formula & space group & system & functional & remark & result & experimental value \\
\hline
Rh3Cu & R-3m & - & DFT (r2SCAN) & - & magnetic moment 0.00 μB per atom & - \\
Th2Se3 & Pnma & - & r2SCAN+rVV10, from the Fermi surface & - & mean plasma frequency 1.61 eV & - \\
AgC2O2 & P21/c & - & r2SCAN+rVV10 & - & shear modulus 12 GPa; Young's modulus 32 GPa & - \\
LaHS & P6$_{3}$/mmc & - & G₀W₀@r2SCAN (with r2SCAN's spin-orbit coupling added) & - & computed least direct gap by G0W0 with spin-orbit coupling 3.74 eV; computed excess of the least direct gap over the band gap by G0W0 with spin-orbit coupling 0.00 eV & - \\
K$_{2}$HgGeSe$_{4}$ & I-42m & - & HSEsol & - & electronic permittivity 5.49; lowest optical vibration at Γ 40 cm⁻¹; highest vibration at Γ, with the longitudinal shift 301 cm⁻¹ & - \\
Mn4Al11 & P-1 & - & DFT (r2SCAN) & - & ratio of the second-greatest to the greatest of the three principal plasma energies 0.85; share of sunlight that a flat surface absorbs 47 %; transmittance of daylight through a film 10 nm thick 19 %; plasmonic quality −ε1/ε2 at 633 nm 0.00; reflectance at 633 nm 53 %; contrast of the reflectance between polarisations at 633 nm 3 points & - \\
Rb$_{4}$Au$_{7}$Sn$_{2}$ & R-3m & - & DFT (r2SCAN) & - & ratio of the second-greatest to the greatest of the three principal plasma energies 0.74; share of sunlight that a flat surface absorbs 58 %; transmittance of daylight through a film 10 nm thick 37 %; plasmonic quality −ε1/ε2 at 633 nm 0.00; reflectance at 633 nm 34 %; contrast of the reflectance between polarisations at 633 nm 9 points & - \\
orthorhombic dicalcium silicide & - & (001) facet & r2SCAN+rVV10 & - & ionization energy 2.72 eV & - \\
Na$_{3}$TeF & Pm-3m & temperature: 900, bands: hse06, carriers: electrons, doping: 19 & strained cells' levels (r2SCAN, without spin-orbit coupling) & - & electrons' deformation potential 4.5 eV & - \\
niobium oxyphosphate (NbO(PO$_{4}$)) & Cc & - & DFT (r2SCAN) & - & computed least direct gap 3.81 eV & - \\
1T-TiSe2 & P-3m1 & - & r2SCAN+D4, with independent particles & - & film's extinction coefficient k at 248 nm 2.27; film's refractive index n at 248 nm 1.74 & - \\
L10 CoPt & - & - & r2SCAN+DMFT at 600 K with a fixed double counting & - & daylight transmittance of a metal's 10 nm film by DMFT 17 %; paramagnet's gap in DMFT's optics 0.0 eV; weight of the conductivity under 0.5 eV by DMFT, as a share of the bands' 66 %; absorption coefficient at 5000 nm by DMFT 54.0 per μm; reflectance at 5000 nm by DMFT 93 %; solar absorptance of a flat surface by DMFT 24.6 % & CoPt (phase not stated): band gap = 0 eV (metallic, no gap) \\
MgTeO$_{4}$ & P2/c & temperature: 900, bands: hse06, carriers: holes, doping: 19 & r2SCAN's bands fitted to HSE06's (with spin-orbit coupling) & - & band gap of the bands used, in HSE06 with spin-orbit coupling 3.65 eV & - \\
CuGaSnS$_{4}$ & I-4 & - & r2SCANh & - & magnetic moment 0.00 μB per atom & - \\
wurtzite CdTe & P63mc & - & TASK & - & computed excess of the least direct gap over the band gap in TASK 0.00 eV & - \\
dihafnium selenide (Hf$_{2}$Se) & Pnnm & - & DFT (r2SCAN) & - & shear modulus 71 GPa; Young's modulus 180 GPa & - \\
MgCd2Se3 & Imm2 & - & hybrid DFT (HSE06) & - & computed band gap 2.12 eV & - \\
AgGe$_{2}$Te$_{3}$ & Immm & - & r2SCAN+rVV10 & - & density 6.99 g/cm³; energy above competing phases 24 meV/atom; cohesive energy 3.18 eV/atom; states at Fermi level 0.41 per eV per atom & - \\
LiFe$_{6}$Ge$_{6}$ & P6/mmm & - & DFT (r2SCAN) & - & formation energy -0.09 eV per atom & - \\
Ca2CuN2 & I4/mmm & - & r2SCAN+rVV10 & the magnetic order is undecided & magnetic moment 0.19 μB per atom & - \\
MgHg$_{2}$Te$_{3}$ & Cc & - & r2SCANh & - & magnetic moment 0.00 μB per atom & - \\
Li2P2S6 & P21/c & - & hybrid DFT (HSE06) & - & computed band gap 2.84 eV & - \\
aluminum arsenite (AlAsO$_{3}$) & R-3 & - & r2SCAN+D4 & - & magnetic moment 0.00 μB per atom & - \\
yttrium borate (YBO$_{3}$) & Cmcm & temperature: 300, mass of: Y, mass: 27.0 & Boltzmann equation in the hybrid HSE06, with Y's mass set to 27 & - & share of the lattice thermal conductivity that is tunnelling between modes at 300 K by the Boltzmann equation in HSE06, with one element's mass changed 7.36 %; share of the heat-carrying phonons' scattering that is by four-phonon collisions at 300 K by the Boltzmann equation in HSE06, with one element's mass changed 5.8 %; free path beyond which half of the heat is carried at 300 K by the Boltzmann equation in HSE06, with one element's mass changed 44.2 nm; lattice thermal conductivity along a at 300 K by the Boltzmann equation in HSE06, with one element's mass changed 7.57 W/(m K); lattice thermal conductivity along b at 300 K by the Boltzmann equation in HSE06, with one element's mass changed 9.19 W/(m K); lattice thermal conductivity along c at 300 K by the Boltzmann equation in HSE06, with one element's mass changed 12.48 W/(m K) & - \\
TlAgTe$_{3}$ & C2/c & - & DFT (r2SCAN) & - & magnetic moment 0.00 μB per atom & - \\
GdNiAl & P-62m & - & DFT (r2SCAN) & - & density 7.35 g/cm³; energy above competing phases 6 meV/atom; cohesive energy 4.63 eV/atom; states at Fermi level 0.62 per eV per atom & - \\
Ta$_{3}$B$_{2}$ & P4/mbm & (221) facet & DFT (r2SCAN) & - & surface energy 3.52 J/m² & - \\
Mg3HgTe4 & I-42m & - & DFT (r2SCAN) & - & computed band gap 1.91 eV & - \\
chalcopyrite CuInS2 & I-42d & temperature: 300, mass of: In, mass: 63.5 & Boltzmann equation in r2SCAN, with In's mass set to 63.5 & - & share of the lattice thermal conductivity that is tunnelling between modes at 300 K by the Boltzmann equation in r2SCAN, with one element's mass changed 2.05 %; share of the heat-carrying phonons' scattering that is by four-phonon collisions at 300 K by the Boltzmann equation in r2SCAN, with one element's mass changed 19.4 %; free path beyond which half of the heat is carried at 300 K by the Boltzmann equation in r2SCAN, with one element's mass changed 166.0 nm; lattice thermal conductivity along a at 300 K by the Boltzmann equation in r2SCAN, with one element's mass changed 7.25 W/(m K); lattice thermal conductivity along b at 300 K by the Boltzmann equation in r2SCAN, with one element's mass changed 7.25 W/(m K); lattice thermal conductivity along c at 300 K by the Boltzmann equation in r2SCAN, with one element's mass changed 7.69 W/(m K) & - \\
spinel manganese gallate & - & (331) facet & DFT (r2SCAN) & may be polar & surface energy 1.60 J/m² & - \\
In$_{2}$Se$_{5}$ & C2/m & - & r2SCAN+rVV10 & - & shear modulus 13 GPa; Young's modulus 33 GPa & - \\
V$_{3}$H$_{4}$ & Fd-3m & - & DFT (r2SCAN) & - & volume 7.6 Å³ per atom & - \\